Simulation summary

Fe₆Pt₃PdNi₂ (P4/mmm, #123) was studied in SevenNet-0 (machine-learned potential), where its Voigt–Reuss–Hill shear modulus equals 49.71 GPa, its Hill Young's modulus EH equals 136.7 GPa, its elastic stiffness c11 equals 256.0 GPa, its elastic stiffness c12 equals 114.1 GPa, its elastic stiffness c13 equals 171.6 GPa and its elastic stiffness c33 equals 225.5 GPa.
Within PET-OMAD-S (machine-learned potential), HgBeS2 (R3m) is found to have a Voigt–Reuss–Hill shear modulus of 30.18 GPa, a Hill Young's modulus EH of 79.09 GPa, an elastic stiffness c11 of 96.89 GPa, an elastic stiffness c12 of 43.04 GPa, an elastic stiffness c13 of 51.06 GPa and an elastic stiffness c33 of 161.0 GPa.